Calculated properties

Crystal & Symmetry & Case & Theory & Remark & Result & lab value \\
\hline
gallium selenide & - & 2D sheet & r²SCAN & - & electron affinity 3.58 eV & - \\
Ta2MoHg & Fm-3m & - & r²SCAN & without LO-TO splitting & highest zone-center phonon 197 cm-1 & - \\
Zn2SSe & P3m1 & P3m1 order with 25% unlike pairs & Stillinger-Weber (force field) & - & volume 21.3 Å³/atom & - \\
K2NiF4-type Sr$_2$VO$_4$ & - & -1.5% biaxial strain in the (110) plane & r²SCAN & - & lattice constant a 3.792 Å; lattice constant c 12.54 Å; density 5.346 g/cm³; mean distance to the nearest neighbour 2.079 Å; shortest distance from V to its first shell of neighbours 1.896 Å; longest distance from V to its first shell of neighbours 1.985 Å & unstrained Sr2VO4 (tetragonal, I4/mmm): a = 3.834, c = 12.57 Å (polycrystal, powder X-ray diffraction) \\